A neutral Ga vacancy (V(Ga)) (next to 1 Ga and 1 Pt) in Y₃PtGa₃ (P1̄) (28-atom cell) was studied in GGA-PBEsol, where its electronic density of states near the Fermi level (within about 0.4 eV) equals 0.765 states/eV per atom.
A neutral F vacancy (V(F)) in RbLiSiF₆ (P312) (27-atom cell, from the pure elements) was studied in HSE, where its energy of formation equals 6.5 eV.
Hf incorporated on the Th sublattice (Hf(Th)) in Th₂Fe₁₇H₃ (R3̄m) (1 in 4) was studied in r²SCAN (remark: doubtful: it includes the strain energy of another functional's geometry), where its substitution energy equals 1.7 eV.
Fe incorporated on the Mn sublattice (Fe(Mn)) in SrMnP (P4/nmm) (1 in 8) was studied in r²SCAN (remark: doubtful), where its lattice parameter a equals 3.832 Å, its c equals 9.434 Å, its average of the 4 shortest interatomic distances from the doping site equals 2.295 Å and its relative variation of the volume per atom equals 2.390 %.
the (100) Sr₂CaZn₉ surface (C2/m) (13.5 Å film) was studied in HSE, where its WF equals 2.8 eV.
Within r²SCAN, a neutral Al vacancy (V(Al)) in Ga₅Al₂As₇ (Imm2) (28-atom cell) (remark: doubtful: the moment doesn't fit the electron count, so bands are partly filled on this k-mesh) is found to have a calculated max. energy gap near E_F of 0.772 eV and a calculated energy separation between the highest filled and lowest empty states of 0.000 eV.
Within r²SCAN, Er incorporated on the Hf sublattice (Er(Hf)) (site 2 of 2) in TiHf₂NbO₈ (Pmm2) (1 in 4) (remark: doubtful: it includes the strain energy of another functional's geometry) is found to have a substitution energy of -0.6 eV.
GeSiC₃ (Imm2) was studied in r²SCAN, where its volume per atom equals 10 Å3/atom.